1. molybdenum hemicarbide (No. 60), Nb_i center: r2SCAN (remark: not checked against measurements; it pushes an atom of Mo off its site) solution energy of Nb relative to bulk Nb 5.01 eV
2. amorphous ternary oxide containing indium and zinc in a mole ratio of 1 to 2, O atom (bonded to 1 In and 2 Zn; to 1 In and 3 Zn without the defect; 2.16 Å from the defect) at an O vacancy holding one H (charge +1; as H on metal; the missing O was bonded to 1 In and 3 Zn; nearest metals Zn at 1.9 Å, Zn at 1.9 Å, In at 2.4 Å, Zn at 2.8 Å and In at 3.0 Å): LAK on r²SCAN geometries (remark: such values missed their lab check; a learned potential made the glass; includes a lasting rearrangement of the glass) electric quadrupole coupling constant C_Q of the O-17 nucleus 3.68 MHz